First-principles data

Within EAM (force field), the D022 MoNi3(100) surface (No. 139) (5.3 Å film) is found to have a specific surface energy of 1.84 J/m^2.
Within DFT-r2SCAN, the Co2PdNi3(100) surface (No. 12) (8.2 Å film) is found to have a specific surface energy of 1.91 J/m^2.
Within PET-OMAD-S (machine-learned potential), the MoCuAl4(101) surface (No. 123) (10.1 Å film) is found to have a specific surface energy of 1.37 J/m^2.
the Ti3AsSe3(0001) surface (No. 176) (8.8 Å film) was studied in DFT-PBEsol, where its specific surface energy equals 1.09 J/m^2.
Within DFT-r2SCAN, the (100) surface of TiFe2Al5 (I4/mmm) (5.9 Å film) is found to have a specific surface energy of 1.81 J/m^2.
the TaW2(001) surface (No. 12) (12.1 Å film) was studied in PET-MAD-S 1.6 (machine-learned potential), where its specific surface energy equals 3.47 J/m^2.
the V5Ge(010) surface (No. 65) (6.1 Å film) was studied in DFT-HSE06 (remark: doubtful: it includes the strain energy of another functional's geometry), where its specific surface energy equals 3.40 J/m^2.
Within SevenNet-l3i5 (machine-learned potential), the TiAl8(110) surface (No. 139) (12.2 Å film) is found to have a specific surface energy of 0.84 J/m^2.
Within HISS, the Au3Ag8(100) surface (No. 12) (8.7 Å film) (remark: doubtful: it includes the strain energy of another functional's geometry) is found to have a specific surface energy of 0.98 J/m^2.
The (11-20) surface of K4BeP2 (R-3m) (11.0 Å film) was studied in PET-MAD-S 1.6 (machine-learned potential), where its specific surface energy equals 0.36 J/m^2.
the Cr2ZrS4(001) surface (No. 12) (5.4 Å film) was studied in LDA+SOC (remark: doubtful: it includes the strain energy of another functional's geometry), where its specific surface energy equals 0.38 J/m^2.
the CaGa3Al(100) surface (No. 107) (13.0 Å film) was studied in DFT-PBEsol, where its specific surface energy equals 0.76 J/m^2.
The (100) surface of CoGaGe (P4/nmm) (7.8 Å film) was studied in SevenNet-l3i5 (machine-learned potential), where its specific surface energy equals 0.78 J/m^2.
the Ga2AlN2P(100) surface (No. 44) (10.2 Å film) was studied in DFT (LDA) (remark: doubtful: it includes the strain energy of another functional's geometry), where its specific surface energy equals 1.11 J/m^2.
Within DFT-PBEsol, the MgAgInSe3(010) surface (No. 8) (8.5 Å film) is found to have a specific surface energy of 0.35 J/m^2.
Within DFT-HSE06, the RbKZn2P2(11-20) surface (No. 164) (8.1 Å film) is found to have a specific surface energy of 0.47 J/m^2.
the ScZnIn2(001) surface (No. 63) (7.4 Å film) was studied in r²SCAN+rVV10, where its specific surface energy equals 1.00 J/m^2.
Within HSEsol, the Ba3CaMg(001) surface (No. 63) (12.5 Å film) (remark: doubtful: it includes the strain energy of another functional's geometry) is found to have a specific surface energy of 0.36 J/m^2.
Within vdW-DF-cx, the Au3Cu3Ga(0001) surface (No. 176) (11.2 Å film) (remark: doubtful: it includes the strain energy of another functional's geometry) is found to have a specific surface energy of 1.46 J/m^2.
Within PET-OMAD-S+D3(BJ) (machine-learned potential), the Cd2ZnS2Te(11-20) surface (No. 156) (6.2 Å film) is found to have a specific surface energy of 0.49 J/m^2.
the Sc5SiTe4(100) surface (No. 87) (4.5 Å film) was studied in DFT-HSE06 (remark: doubtful: it includes the strain energy of another functional's geometry), where its specific surface energy equals 0.79 J/m^2.
Within DFT-PBEsol, the Co2NiAg(100) surface (No. 139) (7.1 Å film) is found to have a specific surface energy of 1.96 J/m^2.
Within DFT-HSE06, the V4Pd(100) surface (No. 69) (7.7 Å film) (remark: doubtful: it includes the strain energy of another functional's geometry) is found to have a specific surface energy of 2.48 J/m^2.
The (100) surface of KEuPdO3 (C2/m) (6.3 Å film) was studied in DFT-HSE06 (remark: doubtful: it includes the strain energy of another functional's geometry), where its specific surface energy equals 0.62 J/m^2.